Calculated properties

NiCrGdSmSi₄ (1 0 0) (space group Pmmn, orthorhombic)
functional: r²SCAN
surface energy: 1.66 J/m²